Computed values

r2SCAN meta-GGA gives C4Cr3Nb in Pmmm, orthorhombic a net spin moment of 0.77 μB per atom.